First-principles data

compound; space group; functional; D_calc [g cm⁻³]; cohesive energy of the solid [eV per atom]; DOS at the Fermi level [per eV per atom]
tetragonal Mg-Pd-Au compound MgPd7Au4; P4/mmm; r²SCAN; 13.59; 3.87; 0.75